{"formula": "RbTcO3", "sg": "Pm-3m", "xc": "r2SCAN, for the best-conducting or the mean polarisation", "energy of the lowest plasmon for the best-conducting or the mean polarisation [eV]": 2.10}
{"formula": "VMoRuGa", "sg": "F-43m", "case": "wavelength: 633, thickness: 10", "xc": "PBEsol, for the best-conducting or the mean polarisation", "energy of the lowest plasmon for the best-conducting or the mean polarisation [eV]": 19.20}
{"formula": "TiRh7", "sg": "Fm-3m", "case": "wavelength: 800, thickness: 10", "xc": "PBEsol, for the best-conducting or the mean polarisation", "energy of the lowest plasmon for the best-conducting or the mean polarisation [eV]": 9.19}
{"formula": "BaPdSi3", "sg": "I4mm", "xc": "r2SCAN, for the best-conducting or the mean polarisation", "energy of the lowest plasmon for the best-conducting or the mean polarisation [eV]": 13.81}
{"formula": "K2Ba2Pt", "sg": "P3m1", "xc": "r2SCAN+rVV10, for the best-conducting or the mean polarisation", "energy of the lowest plasmon for the best-conducting or the mean polarisation [eV]": 5.99}
{"formula": "SrSb4", "sg": "Im-3m", "xc": "r2SCAN+rVV10, for the best-conducting or the mean polarisation", "energy of the lowest plasmon for the best-conducting or the mean polarisation [eV]": 4.38}
{"formula": "RbCu2S2", "sg": "Pnnm", "xc": "r2SCAN, for the best-conducting or the mean polarisation", "energy of the lowest plasmon for the best-conducting or the mean polarisation [eV]": 1.99}
{"formula": "YGaAl", "sg": "P-6m2", "xc": "r2SCAN, for the best-conducting or the mean polarisation", "energy of the lowest plasmon for the best-conducting or the mean polarisation [eV]": 13.84}
{"formula": "PdSn4", "sg": "Im-3m", "xc": "r2SCAN, for the best-conducting or the mean polarisation", "energy of the lowest plasmon for the best-conducting or the mean polarisation [eV]": 12.83}
{"formula": "Lu2IrPd", "sg": "Fm-3m", "case": "wavelength: 633, thickness: 10", "xc": "PBEsol, for the best-conducting or the mean polarisation", "remark": "above a zero of ε1 at 2.65 eV that is too damped to count", "energy of the lowest plasmon for the best-conducting or the mean polarisation [eV]": 11.30}
{"formula": "Zr2Ag", "sg": "I4/mmm", "xc": "r2SCAN, for the best-conducting or the mean polarisation", "energy of the lowest plasmon for the best-conducting or the mean polarisation [eV]": 12.97}
{"formula": "AcBiSe", "sg": "I4/mmm", "xc": "r2SCAN, for the best-conducting or the mean polarisation", "remark": "above a zero of ε1 at 2.15 eV that is too damped to count", "energy of the lowest plasmon for the best-conducting or the mean polarisation [eV]": 11.78}
{"formula": "Au3Cd5", "sg": "I4/mcm", "xc": "r2SCAN, for the best-conducting or the mean polarisation", "remark": "above a zero of ε1 at 7.63 eV that is too damped to count", "energy of the lowest plasmon for the best-conducting or the mean polarisation [eV]": 9.07}
{"formula": "Ba4Sb4I3", "sg": "I4/mmm", "xc": "r2SCAN, for the best-conducting or the mean polarisation", "energy of the lowest plasmon for the best-conducting or the mean polarisation [eV]": 11.80}
{"formula": "BaAu3Ga", "sg": "P4/nmm", "xc": "r2SCAN, for the best-conducting or the mean polarisation", "remark": "above a zero of ε1 at 1.82 eV that is too damped to count", "energy of the lowest plasmon for the best-conducting or the mean polarisation [eV]": 10.33}
{"formula": "NaLi5Sn2", "sg": "I41/amd", "xc": "r2SCAN, for the best-conducting or the mean polarisation", "energy of the lowest plasmon for the best-conducting or the mean polarisation [eV]": 2.04}
{"formula": "LuCo2B2", "sg": "I4/mmm", "xc": "r2SCAN, for the best-conducting or the mean polarisation", "remark": "above a zero of ε1 at 2.51 eV that is too damped to count", "energy of the lowest plasmon for the best-conducting or the mean polarisation [eV]": 15.46}
{"formula": "CrB-type calcium monosilicide", "xc": "r2SCAN, for the best-conducting or the mean polarisation", "energy of the lowest plasmon for the best-conducting or the mean polarisation [eV]": 13.04}
{"formula": "Na2Li4Au3In3", "sg": "I-4m2", "xc": "r2SCAN, for the best-conducting or the mean polarisation", "energy of the lowest plasmon for the best-conducting or the mean polarisation [eV]": 2.78}
{"formula": "Nb3Re2", "sg": "P4/mmm", "xc": "r2SCAN, for the best-conducting or the mean polarisation", "energy of the lowest plasmon for the best-conducting or the mean polarisation [eV]": 14.88}
{"formula": "NaBe2As2", "sg": "I4/mmm", "xc": "r2SCAN+rVV10, for the best-conducting or the mean polarisation", "energy of the lowest plasmon for the best-conducting or the mean polarisation [eV]": 2.55}
{"formula": "LiHfRh2", "sg": "Fm-3m", "xc": "r2SCAN, for the best-conducting or the mean polarisation", "remark": "above a zero of ε1 at 2.29 eV that is too damped to count", "energy of the lowest plasmon for the best-conducting or the mean polarisation [eV]": 11.08}
{"formula": "BaMo3Te3", "sg": "P63/m", "case": "wavelength: 633, thickness: 10", "xc": "r2SCAN+rVV10, for the best-conducting or the mean polarisation", "energy of the lowest plasmon for the best-conducting or the mean polarisation [eV]": 1.12}
{"formula": "MgAuAl", "sg": "F-43m", "xc": "r2SCAN, for the best-conducting or the mean polarisation", "energy of the lowest plasmon for the best-conducting or the mean polarisation [eV]": 2.99}